AlN (space group F-43m), Se on N's site at the intrinsic stacking fault on (111), charge +1 / r2SCAN (VASP) (remark: not checked against measurements; uncertain by about 0.02 eV from the potential step across the fault) / dopant segregation energy at the site closest to the fault plane, taken from the side of the polar fault with the lower dopant energy, negative values meaning segregation is favored: 0.548 eV / dopant segregation energy at the most favorable site near the fault, taken from the side of the polar fault with the lower dopant energy, negative values meaning segregation is favored: -0.123 eV
a-Al2O3 with an OH site density of 7.2 sites/nm², reaction [C11H19O2]* + Mo(CO)6 → [C11H19O2]Mo(CO)5* + CO at a full inhibitor layer of 2,2,6,6-tetramethyl-3,5-heptanedione (enol) (bound by Hthd + OH* → C11H19O2* + H2O; 1.8 per nm²), 1.11 nm² cell, gas at 10 Pa / transition-state theory on HSE06-D3(BJ)//r2SCAN+rVV10 (remark: not checked against measurements; one patch of a glass that a learned potential made; the slab has a lower form; with estimated vibrations) / activation energy for reaction out of the adsorbed state from the Arrhenius equation at 250 °C: 2.04 eV / log10(k/s⁻¹) from the adsorbed state at 250 °C: -7.4 / log10 of the backward rate constant (s⁻¹) at 250 °C: 6.7 / log10 of the probability of reaction per gas-surface collision at 250 °C: -20.7
amorphous InGaZnO4 generated with a cooling rate of 3 K/ps, O atom (bonded to 2 In and 2 Zn; 3.66 Å from the defect) at interstitial H (charge -1; as a hydroxyl; nearest metals Zn at 2.5 Å, Zn at 2.6 Å, Ga at 2.7 Å, Zn at 2.8 Å and Ga at 3.2 Å) / HSE06 on r2SCAN geometries (remark: such values missed their lab check; a learned potential made the glass; metals trap two of the electrons, and in HSE06 such forms are almost never as stable as charge +1; includes a lasting rearrangement of the glass) / C_Q (e²qQ/h) of ¹⁷O: 3.22 MHz
wurtzite Zn0.67Mg0.33O with tin substituted on 2.08% of cation sites and a compensating cation-vacancy concentration of 2.08% of cation sites, stress-free, one quasi-random Zn30Mg16SnO48 cell, single domain / r2SCAN+rVV10 (remark: not checked against measurements; linear only in small strains) / e31 piezoelectric coefficient: -0.56 C/m2 / e15 piezoelectric coefficient: -0.42 C/m2 / e31,f: -2.79 C/m2
gas-phase release of a singly charged oxygen cation from TaO(OH)2⁺ to form Ta(OH)2 / ωB97M-V//ωB97X-D3(BJ) (remark: not checked against measurements; a ground state's spin is unsure) / energy change on dissociation at 0 K: 13.64 eV
Ge(110) surface with each topmost Ge atom bonded to one H atom, etch step (*Ge)(*GeH)2GeH + HCl(g) → (*Ge)(*GeH)GeHCl + *GeH2 (HCl breaking the Ge-Ge chain bond), 1.36 nm² cell / HSE06-D3(BJ)//r2SCAN+rVV10 (remark: r2SCAN+rVV10 missed its lab check on barriers) / reaction barrier measured from the adsorbed initial state: 2.04 eV / energy of the transition state with respect to the infinitely separated reactants: 1.86 eV / backward barrier: 1.47 eV / effective barrier (largest energy rise from an earlier to a later state along the pathway): 2.04 eV
interstitial H2 molecule in amorphous In-Ga-Zn oxide (In:Ga:Zn = 2:1:3), mean over sites beside voids / HSE06 + transition-state theory with r2SCAN prefactors (remark: a learned potential made the glass; not checked against measurements) / log10 of the lowest-barrier hop rate per second for H2 migration, charge 0, at 100 °C: -1.7 / log10 of the lowest-barrier hop rate per second for H2 migration, charge 0, at 250 °C: 2.3 / log10 of the lowest-barrier hop rate per second for H2 migration, charge 0, at 400 °C: 4.6
gas-phase dissociation AlMe2(NH2)⁻ → AlMe(NH2) + CH3⁻ / ωB97M-V//ωB97X-D3(BJ) (remark: not checked against measurements; more diffuse functions might bind the anion more; the ion is at best metastable) / energy change on dissociation at 0 K: 3.24 eV
aqueous [RuF3(H2O)3]⁻, octahedral, singlet / B3LYP-D4/C-PCM with no outer waters / O–H distance for the bond involving the most positive hydrogen atom: 0.971 angstrom / zero-point energy: 207.6 kJ mol⁻¹ / CN(Ru): 6
polar o-phase (Pca21) HfO2 (010) film with 6 layers of metal ions and vacuum on both sides, polar axis c, at +1.5% biaxial strain, bare / r2SCAN+rVV10 (remark: not checked against measurements) / in-plane normal stress of the equally strained bulk along the 5.11 Å lattice vector (positive in tension): 6.33 GPa / tension-positive in-plane stress of the strain-matched bulk at right angles to the 5.11 Å cell edge: 5.91 GPa / magnitude of the in-plane shear stress along the 5.11 Å cell edge in the bulk crystal at the same strain: 0.00 GPa
gadolinium- and cerium-doped Pca2_1 HfO2 with the two dopants on 12.5% and 6.25% of the cation sites respectively and 3.12% of the O sites vacant for charge compensation, stress-free, one quasi-random Hf26Gd4Ce2O62 cell / r2SCAN (remark: the polar phase is strongly distorted) / average low-frequency dielectric constant at constant strain: 26.2 / long-axis (a) static dielectric constant, strain-clamped: 21.8 / b-axis static k value at fixed strain: 27.4 / clamped static relative permittivity along the polar axis c: 29.4
the Σ41 (443)[1-10] symmetric tilt grain boundary in CsCl-type RhAl / PBEsol (remark: not checked against measurements; a lower structure may exist) / work of separation per unit area: 3.34 J m-2
an intermediate of the gas-phase ligand exchange ZrCl4 + AlH3 → ZrHCl3 + AlH2Cl, singlet, with both the old and the new bonds / ωB97M-V//ωB97X-D3(BJ) (remark: not checked against measurements) / ΔH_298 with respect to the isolated reactants: -101.5 kJ mol⁻¹
amorphous phase of Si4O5N2, one HF molecule, at one cell's lowest site, centred 2.47 Å from the nearest atom of the undisturbed glass, closest contact H to O 1.61 Å / rev-vdW-DF2 on r2SCAN+rVV10 geometries (remark: not checked against measurements; a learned potential made the glass; for the intact gas, which may also react with the glass) / solution energy E_sol (gas-phase reference, negative = bound): -0.43 eV
ordered Hf0.5Zr0.5O2 (space group P-1), Cr dopant on a Zr site, an ordered alloy / HSE06 / Cr–O nearest-neighbour bond length for charge +2: 1.62 angstrom / Cr displacement from the ideal lattice site, charge state +2: 0.25 angstrom / Cr–O nearest-neighbour bond length for charge +1: 1.62 angstrom / Cr displacement from the ideal lattice site, charge state +1: 0.28 angstrom / Cr–O nearest-neighbour bond length for charge 0: 1.80 angstrom / Cr displacement from the ideal lattice site, charge state 0: 0.28 angstrom
beta-Ga2O3 (space group C2/m), C on O's site, charge +3, spin 1/2, on the O site with 3 Ga at a mean 1.91 Å, about C1 symmetry, nucleus: Ga with 4 O at 1.79 to 1.94 Å, 2.67 Å from the atom with the most spin / PBEsol on HSE06 geometries (remark: this charge is never the stable one; the isotropic part lacks core polarization) / ⁶⁹Ga isotropic hyperfine coupling: 76.0 MHz / dipolar hyperfine coupling T(⁶⁹Ga) (A∥ = A_iso + 2T): 5.44 MHz
amorphous In-Ga oxide (In:Ga = 3:1), O atom (bonded to 3 In at 2.07 to 2.14 Å), defect-free, quenched sample 3 / r2SCAN (remark: such values missed their lab check; a learned potential made the glass) / C_Q (e²qQ/h) of ¹⁷O: 4.20 MHz / quadrupolar asymmetry parameter η_Q: 0.45
gas-phase reaction InH2(OH) → InH + H2O / transition-state theory on r2SCAN-D4//PBE0-D3(BJ) (remark: not checked against measurements) / log10[k∞(200 °C)/s⁻¹]: -5.5 / log10[k∞(300 °C)/s⁻¹]: -2.1 / log10[k∞(400 °C)/s⁻¹]: 0.2
gas-phase reaction As(nPr)3 → AsH(nPr)2 + propene / transition-state theory on ωB97M-V//PBE0-D3(BJ) (remark: not checked against measurements) / log10[k∞(200 °C)/s⁻¹]: -17.2 / log10[k∞(300 °C)/s⁻¹]: -11.7 / log10[k∞(400 °C)/s⁻¹]: -7.9
wurtzite ZnO with Mg on 25% of the cation sites, stress-free, one quasi-random Zn36Mg12O48 cell, single domain / HSE06 (remark: the same calculation in r2SCAN+rVV10 missed its lab check) / d33: 11.6 pm/V / d31: -5.4 pm/V / d15: -9.4 pm/V / clamped-film piezoelectric coefficient d33,f along c: 6.24 pm/V
Zr(OiPr)4 adsorbed on bare Cu(111), coverage 0.67 per nm², intact / r2SCAN+rVV10 / shortest adsorbate–surface Zr–Cu distance: 3.20 angstrom / shortest adsorbate–surface O–Cu distance: 2.12 angstrom / maximum change in Zr–O bond length upon adsorption: 0.079 angstrom / maximum change in C–O bond length upon adsorption: 0.029 angstrom / maximum change in C–H bond length upon adsorption: 0.012 angstrom
ZrCp(NMe2)3 adsorbed on dried amorphous SiO2, with strained, exposed Si and 1.4 free OH per nm², coverage 0.69 per nm², intact / r2SCAN+rVV10 (remark: partly dissociated, with a bond stretched by over 18%; one small patch, and a learned potential made the glass; the surface is metastable, as it has a lower form; at best metastable, as a reacted form is lower in r2SCAN+rVV10) / shortest adsorbate–surface Zr–O distance: 2.07 angstrom / shortest adsorbate–surface N–Si distance: 1.85 angstrom / maximum change in Zr–N bond length upon adsorption: 0.461 angstrom / maximum change in Zr–C bond length upon adsorption: -0.050 angstrom / maximum change in C–N bond length upon adsorption: 0.041 angstrom
gas-phase electron-impact dissociative ionization RhCl2Br + e⁻ → Br⁺ + RhCl2 + 2e⁻ / CCSD(T)//ωB97X-D3(BJ) (remark: not checked against measurements; a ground state's spin is unsure) / reaction threshold energy from thermochemistry at 0 K: 13.32 eV
a single Cr adatom on monolayer MoS2 / transition-state theory on PBEsol with r2SCAN+rVV10's prefactor (remark: the same calculation in r2SCAN+rVV10 missed its lab check on barriers) / surface-diffusion hop rate per path, lowest-barrier direction, 25 °C: 5.7e+06 s⁻¹ / surface-diffusion hop rate per path, lowest-barrier direction, 100 °C: 8.6e+07 s⁻¹ / surface-diffusion hop rate per path, lowest-barrier direction, 250 °C: 1.9e+09 s⁻¹ / surface-diffusion hop rate per path, lowest-barrier direction, 400 °C: 1.1e+10 s⁻¹